Simulation summary

| Compound | Symmetry | System | Functional | Remark | Result |
|---|---|---|---|---|---|
| dissociation of adsorbed SiH3F into SiH2F* and H* on Si-terminated TaSi2(10-12) | - | - | RPBE//rev-vdW-DF2 | - | activation barrier from the adsorbed reactant 0.08 eV; energy of the transition state relative to the gas-phase reactant -0.25 eV |
| Mo(110) slab with a p(2×1) array of O adatoms in threefold-coordinated hollows (½ monolayer) | - | surface O atom (bonded to 3 Mo, and to Ga of the adsorbate; 0.2 Å above the adsorbate-free surface's top heavy atom; one of 2 alike) beside reacted GaMe3 (split into C2H6Ga (on O) and CH3 (on Mo)), adsorbed at a surface density of 0.89 × 10¹⁴ per cm² | RPBE ΔSCF on r2SCAN+rVV10 geometries | its lab check passed, but had no case like this; other products may be lower | core-level O 1s binding energy (from the Fermi level, calibrated to one measured line) 530.69 eV |
| amorphous oxide with a metal composition of In:Ga:Zn = 2:2:1 | - | Ga atom (bonded to 4 O at 1.84 to 1.87 Å), non-defective cell, melt-quench realization 7 | r2SCAN | such values missed their lab check; a learned potential made the glass | quadrupole coupling C_Q of ⁷¹Ga -11.8 MHz; field-gradient asymmetry η 0.84 |
| amorphous InGaZnO4 (cooled at 3 K/ps) | - | In atom (bonded to 5 O; to 6 O without the defect; 2.61 Å from the defect) at an O vacancy holding one H (charge +1; as H on metal; the missing O was bonded to 1 In, 1 Ga and 2 Zn; nearest metals Ga at 1.9 Å, Zn at 2.1 Å, Zn at 2.5 Å, In at 2.6 Å and Ga at 3.5 Å) | r2SCAN | such values missed their lab check, which had only other elements; a learned potential made the glass | quadrupole coupling C_Q of ¹¹⁵In -446 MHz; field-gradient asymmetry η 0.55 |
| the reaction SiHI* → SiI* + H* on Si-terminated NiSi2(111) | - | - | r2SCAN+rVV10//rev-vdW-DF2 | not checked against measurements | reaction energy (each species adsorbed separately) -0.22 eV |
| pristine monoclinic HfO2(-111) | - | ligand transfer O* + PCl3 → O-PCl2* + Cl*, which hands Cl to a top Hf atom (originally bonded to 6 O), surface unit cell of 1.31 nm² | RPBE//r2SCAN+rVV10 | not checked against measurements | adsorption energy before reaction (negative if bound) 0.33 eV |
| gas-phase reaction LaCl2(NEtMe) → LaCl2 + NEtMe | - | - | a collision-limit estimate on r2SCAN-D4//PBE0-D3(BJ) | not checked against measurements | log10 of an upper bound on the high-pressure rate constant in s⁻¹ (200 °C) -19.1; log10 of an upper bound on the high-pressure rate constant in s⁻¹ (300 °C) -12.4; log10 of an upper bound on the high-pressure rate constant in s⁻¹ (400 °C) -7.7 |
| acid hydrolysis of the Ga–P bond in the GaP cluster model Ga(OH)2(H2O)-PH2 by aqueous H3O⁺ | - | no further explicit waters, etchant at 1 mol/L, hydrolysis | ωB97M-V/SMD//B3LYP-D4 | this method missed its lab check; includes the metal's uptake of water; the metal may hold too few waters; with so few waters the separated reactants lie too high, so the etchant seems too reactive | Gibbs energy of the reactant complex relative to the separated reactants (25 °C) -62.8 kJ/mol; Gibbs energy of the first transition state relative to the separated reactants (2 H transfers, 25 °C) 21.8 kJ/mol; Gibbs energy of the intermediate relative to the separated reactants (with the bond whole and no new group other than water on the metal, 25 °C) -44.6 kJ/mol; Gibbs energy of the second transition state relative to the separated reactants (Ga-P breaks, 25 °C) -42.8 kJ/mol; Gibbs energy of the product complex relative to the separated reactants (25 °C) -46.0 kJ/mol |
| OSiO(a) → SiO(a) + O(a) on RhAl(110)-Al/Rh | - | - | optB88-vdW//rev-vdW-DF2 | not checked against measurements | reaction energy (each species adsorbed separately) 0.46 eV |
| Al(111) slab, initially bare, with I surface coverage of 10.9 atoms per square nanometre | - | surface unit cell of 0.83 nm² | r2SCAN+rVV10 | a rebuilt layer, which a real surface needn't reach; from a provisional projection | mean ICOHP of the intact back bonds to Al before the modification (surface Al bonded to 1 I of the added atoms) -1.85 eV; mean ICOHP of the intact back bonds to Al after the modification (surface Al bonded to 1 I of the added atoms) -2.10 eV |
| gaseous GeF2(OH)2 | - | name: difluorodihydroxygermane | CCSD(T)//ωB97X-D3(BJ) | not checked against measurements | vertical ionization energy 13.27 eV; adiabatic ionization energy 12.12 eV; adiabatic electron affinity 0.57 eV; anion vertical detachment energy 3.06 eV |
| an isolated pair of neutral Zn and Kr atoms | - | lowest electronic state found, head-on collision, by centre-of-mass energy | scalar-relativistic Hartree-Fock | not checked against measurements | distance of closest approach (at 1 eV) 2.587 Å; distance of closest approach (at 3 eV) 2.104 Å; distance of closest approach (at 10 eV) 1.676 Å; distance of closest approach (at 30 eV) 1.355 Å; distance of closest approach (at 100 eV) 1.044 Å; distance of closest approach (at 300 eV) 0.811 Å |
| breaking of the Ga-N bond in a cluster model of GaN, Ga(OH)2(H2O)-NH2, on reaction with OH⁻ in the aqueous phase | - | 3 additional explicit water molecules, 1 M etchant, hydrolysis | ωB97M-V/C-PCM//B3LYP-D4 | this method missed its lab check; includes the metal's uptake of water; the metal may hold too few waters | Gibbs energy of the reactant complex relative to the separated reactants (25 °C) -11.2 kJ/mol; Gibbs energy of the transition state relative to the separated reactants (Ga-N breaks, 25 °C) -15.2 kJ/mol; Gibbs energy of the product complex relative to the separated reactants (25 °C) -24.6 kJ/mol |
| sinoite (Si2N2O) | - | F_O–F_O pair, in the q = 0 charge state | r2SCAN | such values missed their lab check | initial-state N 1s binding-energy shift from the perfect crystal (one atom 2.3 Å from the defect's centre) -0.13 eV; initial-state N 1s binding-energy shift from the perfect crystal (one atom 2.6 Å from the defect's centre) -0.36 eV; initial-state N 1s binding-energy shift from the perfect crystal (one atom 2.7 Å from the defect's centre) 0.02 eV; initial-state N 1s binding-energy shift from the perfect crystal (one atom 3.0 Å from the defect's centre, the lower in value of 2 sorts there) -0.37 eV; initial-state N 1s binding-energy shift from the perfect crystal (one atom 3.0 Å from the defect's centre, the higher in value of 2 sorts there) 0.33 eV; initial-state N 1s binding-energy shift from the perfect crystal (one atom 3.1 Å from the defect's centre, the lower in value of 2 sorts there) -0.08 eV |
| α-Al2O3 | R-3c | P on Al's site, net spin 0 μB at charge 0 and 1 μB at charge -1 | HISS | other motions may carry the capture; from an extrapolated curve; such barriers missed their lab check, and real ones can be far lower | Marcus capture barrier (hole capture at charge -1) 0.78 eV |
| Rh(CH2CHCH2)3(ads) → Rh(CH2CHCH2)2(ads) + CH2CHCH2(ads) on RhSi(011) with Si termination, MnP structure type, axes b < a < c | - | - | optB88-vdW//rev-vdW-DF2 | the same calculation in rev-vdW-DF2 missed its lab check; no saddle, and the path may rise further | energy of the proposed path's top above the adsorbed reactant 0.26 eV; energy of the proposed path's top relative to the gas-phase reactant -1.16 eV |
| gas-phase dissociative ionization e⁻ + SnMeBr3 → SnBr3 + CH3⁺ + 2 e⁻ | - | - | B2GP-PLYP-D3(BJ)//ωB97X-D3(BJ) | not checked against measurements | thermochemical threshold energy at 0 K 12.48 eV |
| otherwise clean GaAs(111)B-2×2 | - | reaction C2H5* → C2H5(g) (desorption of a radical) at a surface As adatom, a neighbouring As bears nothing, 1.66 nm² cell | HSE06-D3(BJ)//r2SCAN+rVV10 | not checked against measurements | desorption energy 0.79 eV |
| TiBr4* + AlCl3* -> AlBrCl3* + TiBr3* on γ-TiAl(110) with Al termination | - | - | optB88-vdW//rev-vdW-DF2 | the same calculation in rev-vdW-DF2 missed its lab check; close to its periodic image, so may depend on the cell's size; further bonds break past the saddle | activation barrier from the separately adsorbed reactants 0.89 eV |
| diamond-cubic Ge | Fd-3m | vacancy of Ge next to interstitial O, at the measured lattice, charge -1, spin 1/2, about Cs symmetry, nucleus: Ge with 4 Ge at 2.45 to 2.48 Å, 6.5 Å from the atom with the most spin | DD-PBE0 on HSE06 geometries | probably depends on the cell's size; sensitive to the k-mesh; the isotropic part lacks core polarization | isotropic ⁷³Ge hyperfine coupling a -13.0 MHz; axial ⁷³Ge hyperfine coupling b (A∥ = a + 2b) -0.48 MHz |
| polar orthorhombic (Pca21) HfO2 with Gd on 12.5% of the cation sites and compensating vacancies on 3.12% of the O sites | - | stress-free, one quasi-random Hf28Gd4O62 cell, uniform polarization reversal with the polar and spacer layers swapping roles | r2SCAN | the same calculation in r2SCAN+rVV10 missed its lab check; real films switch at far lower fields | intrinsic coercive field from the path's steepest slope (forward) 10.1 MV/cm; intrinsic coercive field from the path's steepest slope (backward) 2.6 MV/cm |
| CH2CH(O)CH2NC adsorbed on Ni-terminated δ-Ni2Si(100) (axes b < a < c) | - | - | optB88-vdW//rev-vdW-DF2 | the same calculation in rev-vdW-DF2 missed its lab check | formation energy (against CH4(g), NH3(g), H2O(g) and H2(g)) 4.53 eV |
| Ta2AlC | P6_3/mmc, #194 | - | RPBE on r2SCAN geometries | - | energy of formation (against diamond) -0.56 eV per atom |
| gaseous PF3⁻ | - | doublet, anion of: phosphorus trifluoride | ωB97X-D3(BJ) | the ion is at best metastable | harmonic wavenumber (mode 1 of 6 in ascending order) 114 cm-1; harmonic wavenumber (mode 2 of 6 in ascending order) 306 cm-1; harmonic wavenumber (mode 3 of 6 in ascending order) 405 cm-1; harmonic wavenumber (mode 4 of 6 in ascending order) 419 cm-1; harmonic wavenumber (mode 5 of 6 in ascending order) 492 cm-1; harmonic wavenumber (mode 6 of 6 in ascending order) 753 cm-1 |